Computed values

trigonal W2Mo2Se3Te5 (P3m1, #156), (0001) biaxial strain, ε = -4.5% by rev-vdW-DF2 => calculated E_gap 0.2 eV
ZnSiPAs (Cc) by TASK => calculated Eg (direct) 1.868 eV
orthorhombic BaSrGa6AlIn (Imm2, #44), +2% biaxial strain parallel to (010), zero out-of-plane strain by r2SCAN meta-GGA => mean in-plane stress σ∥ (positive = tensile) 2.221 GPa
Ti6Sc2N (P-3m1) by DFT-LDA => calculated E_gap 0.0 eV
rhombohedral Ag2Zn3Tl3 (R32, #155) by DFT-LDA => density of electronic states g(E) within roughly 0.2 eV on either side of the Fermi level 0.320 states/eV per atom
rhombohedral RbYO2 (R-3m, #166) by optB88-vdW => average volume per atom 17 Å3/atom
trigonal SbSBr (P3m1, #156) by TM => calculated Eg (direct) 1.551 eV; vs measured: SbSBr (Pnma): optical gap 2.2 eV (approximate, light absorption)
Ga3BN2P2 (P3m1), at 12 GPa by r2SCAN meta-GGA => average volume per atom 13 Å3/atom